DFT-LDA run on (11-20) Y4Ag2InGa surface (R-3m, #166), 10.2 Å thick finished: mean density of states in a window of roughly ±0.2 eV centred on E_F = 0.872 states/eV per atom
r2SCAN meta-GGA run on Zr6VGa2, (10-10)-oriented film, film thickness ~13 Å, plane indexed on the ordered lattice finished: mean density of states in a window of roughly ±0.2 eV centred on E_F = 1.008 states/eV per atom
HSE06 hybrid DFT run on (10-10) Nb4V2C3 surface (P31m, #157), 9.1 Å thick finished: mean density of states in a window of roughly ±0.2 eV centred on E_F = 0.380 states/eV per atom
r2SCAN+D3(BJ) run on (10-10) YZrP2 surface (R-3m, #166), 7.7 Å thick finished: mean density of states in a window of roughly ±0.2 eV centred on E_F = 0.631 states/eV per atom
DFT (PBEsol) run on PdSnSe2, (11-20)-oriented film, around 8 Å in thickness, indices relative to the ordered structure's axes, outermost Sn exchanged for Pb finished: mean density of states in a window of roughly ±0.2 eV centred on E_F = 0.633 states/eV per atom
r2SCAN meta-GGA run on Ga3AlN2As2 (Cm, #8) finished: mean density of states in a window of roughly ±0.2 eV centred on E_F = 0.105 states/eV per atom
DFT (PBEsol) run on Ti2V2Mn (I4/mmm) finished: mean density of states in a window of roughly ±0.2 eV centred on E_F = 1.324 states/eV per atom, modulus of rigidity (Hill average) = 34.17 GPa, VRH-averaged elastic modulus E = 95.94 GPa, C11 = 283.7 GPa, C12 = 100.4 GPa, C13 = 115.2 GPa
r2SCAN meta-GGA run on MoFePtNi (I-4m2), (100) surface, 7.2 Å film (remark: doubtful) finished: mean density of states in a window of roughly ±0.2 eV centred on E_F = 0.807 states/eV per atom, degree of spin polarisation around E_F = -7.06 %, largest local spin magnetic moment μ_spin = 3.215 μ_B